First-principles data

Q: What does LDA give for Sn3Cu5Ag7Sb [No. 25] (remark: doubtful: it includes the strain energy of another functional's geometry)?
A: The formation energy from the elements is 0.1 eV/atom.